Task: estimate the r2SCAN meta-GGA result for orthorhombic MgCd2O3 (space group Cmc21, No. 36).
Answer: spontaneous polarization P_s 64.5 μC/cm², switching energy barrier ΔE (upper limit) 18.5 meV/atom, upper bound to the double-well depth of the polar distortion 6.0 meV/atom, upper bound on the theoretical polarization switching field 12.3 MV/cm and energy of the nonpolar reference structure relative to the polar phase 6.0 meV/atom

Q: What does r2SCAN meta-GGA give for hexagonal Al5C3N (space group P63mc, No. 186)?
A: The spontaneous polarization P_s is 106 μC/cm², the switching energy barrier ΔE (upper limit) is 269 meV/atom, the upper bound to the double-well depth of the polar distortion is 269 meV/atom, the upper bound on the theoretical polarization switching field is 84.9 MV/cm and the energy of the nonpolar reference structure relative to the polar phase is 269 meV/atom.

Q: What does r2SCAN meta-GGA give for orthorhombic lead zirconium oxide (PbZrO3) (space group Pba2, No. 32)?
A: The spontaneous polarization P_s is 43.2 μC/cm², the switching energy barrier ΔE (upper limit) is 2.5 meV/atom, the upper bound to the double-well depth of the polar distortion is 2.5 meV/atom, the upper bound on the theoretical polarization switching field is 0.9 MV/cm and the energy of the nonpolar reference structure relative to the polar phase is 2.5 meV/atom.

Task: estimate the r2SCAN+U result for double perovskite NaHoNiWO6 (remark: 4f levels left out).
Answer: spontaneous polarization P_s 20.5 μC/cm², switching energy barrier ΔE (upper limit) 40.7 meV/atom, upper bound to the double-well depth of the polar distortion 40.7 meV/atom, upper bound on the theoretical polarization switching field 43.5 MV/cm and energy of the nonpolar reference structure relative to the polar phase 40.7 meV/atom

Task: estimate the r2SCAN meta-GGA result for KNbSi2O7 (space group P4bm).
Answer: spontaneous polarization P_s 21.9 μC/cm², switching energy barrier ΔE (upper limit) 10.8 meV/atom, upper bound to the double-well depth of the polar distortion 10.8 meV/atom, upper bound on the theoretical polarization switching field 8.8 MV/cm and energy of the nonpolar reference structure relative to the polar phase 10.8 meV/atom

Task: estimate the r2SCAN+rVV10 result for monoclinic LaInGeS4 (space group P21, No. 4).
Answer: spontaneous polarization P_s 3.8 μC/cm², switching energy barrier ΔE (upper limit) 5.2 meV/atom, upper bound to the double-well depth of the polar distortion 5.2 meV/atom, upper bound on the theoretical polarization switching field 13.5 MV/cm and energy of the nonpolar reference structure relative to the polar phase 5.2 meV/atom

Task: estimate the r2SCAN+U result for monoclinic Ba2CrO4 (space group P21/c, No. 14).
Answer: spontaneous polarization P_s 0.0 μC/cm²

Q: What does r2SCAN meta-GGA give for triclinic Ca2AgWO6 (space group P1, No. 1)?
A: The spontaneous polarization P_s is 56.7 μC/cm², the switching energy barrier ΔE (upper limit) is 24.9 meV/atom, the upper bound to the double-well depth of the polar distortion is -11.7 meV/atom, the upper bound on the theoretical polarization switching field is 13.0 MV/cm and the energy of the nonpolar reference structure relative to the polar phase is -11.7 meV/atom.

Q: What does r2SCAN meta-GGA give for orthorhombic Ca2BiO2(AsO4) (space group Cmc21, No. 36)?
A: The spontaneous polarization P_s is 15.3 μC/cm², the switching energy barrier ΔE (upper limit) is 52.1 meV/atom, the upper bound to the double-well depth of the polar distortion is 52.1 meV/atom, the upper bound on the theoretical polarization switching field is 64.0 MV/cm and the energy of the nonpolar reference structure relative to the polar phase is 52.1 meV/atom.

Task: estimate the r2SCAN meta-GGA result for orthorhombic Mg3HgO4 (space group Pmn21, No. 31).
Answer: spontaneous polarization P_s 76.7 μC/cm², switching energy barrier ΔE (upper limit) 59.9 meV/atom, upper bound to the double-well depth of the polar distortion 54.6 meV/atom, upper bound on the theoretical polarization switching field 28.3 MV/cm and energy of the nonpolar reference structure relative to the polar phase 54.6 meV/atom

Q: What does r2SCAN+rVV10 give for orthorhombic Ba2ScInS5 (space group Cmc21, No. 36)?
A: The spontaneous polarization P_s is 31.2 μC/cm², the switching energy barrier ΔE (upper limit) is 77.0 meV/atom, the upper bound to the double-well depth of the polar distortion is 77.0 meV/atom, the upper bound on the theoretical polarization switching field is 75.4 MV/cm and the energy of the nonpolar reference structure relative to the polar phase is 77.0 meV/atom.

Task: estimate the r2SCAN meta-GGA result for monoclinic ScAl3N4 (space group Cm, No. 8).
Answer: spontaneous polarization P_s 121 μC/cm², switching energy barrier ΔE (upper limit) 231 meV/atom, upper bound to the double-well depth of the polar distortion 70.1 meV/atom, upper bound on the theoretical polarization switching field 109 MV/cm and energy of the nonpolar reference structure relative to the polar phase 70.1 meV/atom

Q: What does r2SCAN+rVV10 give for Ba2MgHfS5 (space group Cmc21)?
A: The spontaneous polarization P_s is 25.9 μC/cm², the switching energy barrier ΔE (upper limit) is 48.2 meV/atom, the upper bound to the double-well depth of the polar distortion is 48.2 meV/atom, the upper bound on the theoretical polarization switching field is 41.4 MV/cm and the energy of the nonpolar reference structure relative to the polar phase is 48.2 meV/atom.

Task: estimate the r2SCAN+U result for monoclinic VAs3O9 (space group Cc, No. 9).
Answer: spontaneous polarization P_s 0.4 μC/cm² and switching energy barrier ΔE (upper limit) 12.5 meV/atom

Q: What does r2SCAN meta-GGA give for orthorhombic Mg2GaTaN4 (space group Pmn21, No. 31)?
A: The spontaneous polarization P_s is 115 μC/cm², the switching energy barrier ΔE (upper limit) is 53.4 meV/atom, the upper bound to the double-well depth of the polar distortion is 53.4 meV/atom, the upper bound on the theoretical polarization switching field is 18.2 MV/cm and the energy of the nonpolar reference structure relative to the polar phase is 53.4 meV/atom.

Task: estimate the r2SCAN meta-GGA result for Mg2CrV3S8 (space group R-3m).
Answer: spontaneous polarization P_s 0.0 μC/cm²

Q: What does r2SCAN meta-GGA give for SrNbO2N (space group Ima2)?
A: The spontaneous polarization P_s is 29.0 μC/cm², the switching energy barrier ΔE (upper limit) is 15.0 meV/atom, the upper bound to the double-well depth of the polar distortion is 15.0 meV/atom, the upper bound on the theoretical polarization switching field is 9.7 MV/cm and the energy of the nonpolar reference structure relative to the polar phase is 15.0 meV/atom.

Q: What does r2SCAN+U give for monoclinic CsMnP4O12 (space group P21, No. 4)?
A: The spontaneous polarization P_s is 0.7 μC/cm² and the switching energy barrier ΔE (upper limit) is 14.0 meV/atom.

Task: estimate the r2SCAN+U result for rhombohedral CoIn2SnO6 (space group R3, No. 146).
Answer: spontaneous polarization P_s 86.6 μC/cm² and switching energy barrier ΔE (upper limit) 126 meV/atom

Task: estimate the r2SCAN meta-GGA result for gamma-manganese(II) selenide.
Answer: spontaneous polarization P_s 53.6 μC/cm², switching energy barrier ΔE (upper limit) 67.9 meV/atom, upper bound to the double-well depth of the polar distortion 67.9 meV/atom, upper bound on the theoretical polarization switching field 28.1 MV/cm and energy of the nonpolar reference structure relative to the polar phase 67.9 meV/atom

Q: What does r2SCAN meta-GGA give for orthorhombic In12Ga4Ir2O15 (space group Pnn2, No. 34)?
A: The spontaneous polarization P_s is 9.1 μC/cm², the switching energy barrier ΔE (upper limit) is 2.6 meV/atom, the upper bound to the double-well depth of the polar distortion is -10.0 meV/atom, the upper bound on the theoretical polarization switching field is 4.6 MV/cm and the energy of the nonpolar reference structure relative to the polar phase is 2.6 meV/atom.

Q: What does r2SCAN meta-GGA give for orthorhombic bismuth copper oxysulfide (BiCuOS) (space group C2221, No. 20)?
A: The spontaneous polarization P_s is 0.0 μC/cm².

Task: estimate the r2SCAN+U result for rhombohedral NiAl2GeO6 (space group R3, No. 146).
Answer: spontaneous polarization P_s 119 μC/cm², switching energy barrier ΔE (upper limit) 266 meV/atom, upper bound to the double-well depth of the polar distortion 78.1 meV/atom, upper bound on the theoretical polarization switching field 138 MV/cm and energy of the nonpolar reference structure relative to the polar phase 78.1 meV/atom

Task: estimate the r2SCAN meta-GGA result for orthorhombic barium zinc oxide (BaZnO2) (space group Pna21, No. 33).
Answer: spontaneous polarization P_s 4.4 μC/cm², switching energy barrier ΔE (upper limit) 20.9 meV/atom, upper bound to the double-well depth of the polar distortion 20.9 meV/atom and energy of the nonpolar reference structure relative to the polar phase 20.9 meV/atom

Task: estimate the r2SCAN+rVV10 result for orthorhombic indium monochloride (InCl) (space group Cmcm, No. 63).
Answer: spontaneous polarization P_s 0.0 μC/cm²

Task: estimate the r2SCAN meta-GGA result for rhombohedral Sr3La4O9 (space group R3, No. 146).
Answer: spontaneous polarization P_s 17.3 μC/cm², switching energy barrier ΔE (upper limit) 6.3 meV/atom, upper bound to the double-well depth of the polar distortion 6.3 meV/atom, upper bound on the theoretical polarization switching field 4.8 MV/cm and energy of the nonpolar reference structure relative to the polar phase 6.3 meV/atom

Q: What does r2SCAN+rVV10 give for rhombohedral Ba2AgN (space group R3m, No. 160)?
A: The spontaneous polarization P_s is 2.2 μC/cm², the switching energy barrier ΔE (upper limit) is 25.9 meV/atom, the upper bound to the double-well depth of the polar distortion is 1.3 meV/atom and the energy of the nonpolar reference structure relative to the polar phase is 1.3 meV/atom.

Q: What does r2SCAN+U give for BaMnO3 (space group P63cm)?
A: The spontaneous polarization P_s is 2.9 μC/cm², the switching energy barrier ΔE (upper limit) is 0.1 meV/atom, the upper bound to the double-well depth of the polar distortion is 0.1 meV/atom and the energy of the nonpolar reference structure relative to the polar phase is 0.1 meV/atom.

Task: estimate the r2SCAN+rVV10 result for Mo2SeS3 (space group P-6m2).
Answer: spontaneous polarization P_s 0.0 μC/cm²

Q: What does r2SCAN meta-GGA give for orthorhombic Y2CuTiS5 (space group Cmc21, No. 36)?
A: The spontaneous polarization P_s is 27.1 μC/cm², the switching energy barrier ΔE (upper limit) is 99.5 meV/atom, the upper bound to the double-well depth of the polar distortion is 99.5 meV/atom, the upper bound on the theoretical polarization switching field is 77.8 MV/cm and the energy of the nonpolar reference structure relative to the polar phase is 99.5 meV/atom.

Task: estimate the r2SCAN+rVV10 result for trigonal Mg4CdSe5 (space group P3m1, No. 156).
Answer: spontaneous polarization P_s 50.1 μC/cm², switching energy barrier ΔE (upper limit) 57.6 meV/atom, upper bound to the double-well depth of the polar distortion 55.6 meV/atom, upper bound on the theoretical polarization switching field 21.8 MV/cm and energy of the nonpolar reference structure relative to the polar phase 55.6 meV/atom

Task: estimate the r2SCAN+rVV10 result for Sr2ZnZrSe5 (space group Cmc21).
Answer: spontaneous polarization P_s 24.7 μC/cm², switching energy barrier ΔE (upper limit) 67.4 meV/atom, upper bound to the double-well depth of the polar distortion 67.4 meV/atom, upper bound on the theoretical polarization switching field 39.0 MV/cm and energy of the nonpolar reference structure relative to the polar phase 67.4 meV/atom